Computed values

1. Mo(110), with half a layer of O in threefold hollows (2×1), surface Mo atom (bonded to O and 10 Mo, and to O of the adsorbate; 1.1 Å below the adsorbate-free surface's top heavy atom; one of 2 alike) beside reacted SiMe3(OMe) (split into C3H9Si (on O) and CH3O (on Mo)), coverage 0.89 per nm²: RPBE ΔSCF on r2SCAN+rVV10 geometries (remark: its lab check passed, but had no case like this; other products may be lower) Mo 3d5/2 core-level binding energy relative to E_F (calibrated against one experimental peak) 228.11 eV, Mo 3d5/2 core-level shift with respect to the substrate line 0.21 eV